DFT results

HSE12s run on Ge3As2P (C2/m), sheet, 1 layer finished: conduction band minimum below the vacuum level = 3.61 eV
OFR2 run on orthorhombic AlGaNP (Pmc2₁, orthorhombic), (110) face, 15.2 Å film finished: conduction band minimum below the vacuum level = 4.12 eV